Compound  Space group  System  Theory  Remark  Result
monoclinic Ba$_2$CoN$_2$  C2/m  (010) slab, 8.4 Å thick  vdW-DF-cx  -  E$_{vac}$ − E$_F$ 1.19 eV
CdI2-type S$_2$Si  P$\bar{3}$m1  Nb incorporated on the Si sublattice, 11.1% Nb substitution  r2SCAN+D3(BJ)  -  total magnetization of the cell 1 μB; highest spin magnetic moment among all atomic sites 0.513 μB
monoclinic Cr$_3$Mn$_3$O$_8$  C2/m  W incorporated on the Cr sublattice (site 1 of 2), 1 out of 6  DFT (LDA)  not the ground state  total magnetization of the cell 40.04 μB; highest spin magnetic moment among all atomic sites 4.207 μB
monoclinic Ge$_4$La$_3$Pt$_2$  C2/m  -  optB88-vdW  -  density of electronic states g(E) within roughly 0.4 eV on either side of the Fermi level 0.519 states/eV per atom
Bi3SbTe6  P21/m  (010) surface, 6.5 Å film  DFT (LDA)  doubtful: it includes the strain energy of another functional's geometry  surface energy σ 0.46 J/m²
CsCl-type AlNi  -  Ag incorporated on the Al sublattice, 1 out of 16  LAK  doubtful: it includes the strain energy of another functional's geometry  energy of substitution 2.28 eV
tetragonal Co$_2$InNb$_2$  P4/mbm  -  BLYP  -  density of electronic states g(E) within roughly 0.2 eV on either side of the Fermi level 0.740 states/eV per atom
tetragonal Au$_6$Mg  P4/mmm  neutral Au-site vacancy (12-fold site), 28-atom cell, Mg-rich growth conditions  DFT (r2SCAN)  -  defect formation energy 0.15 eV
monoclinic As$_3$Ga$_2$In$_3$P$_2$  Cm  neutral P antisite on the As site (next to 3 Ga and 1 In), 30-atom cell, μ$_i$ = μ$_i$(pure element)  DFT (r2SCAN)  -  defect formation energy 0.01 eV
trigonal Cd$_3$MgS$_6$Zn$_2$  P31m  -  DFT (PBEsol)  without LO-TO splitting  highest phonon wavenumber at q = 0 (without LO–TO splitting) 327 1/cm
tetragonal ordered Zr$_{0.875}$Ti$_{0.125}$N  P4/mmm  neutral B interstitial defect, 32-atom cell, μ$_i$ = μ$_i$(pure element)  SG4  doubtful: it includes the strain energy of another functional's geometry  defect formation energy 3.00 eV
tetragonal ClMoO$_5$PRb  P4/nmm  (100) slab, 9.7 Å thick  hybrid DFT (HSE06)  -  conduction band minimum below the vacuum level 4.03 eV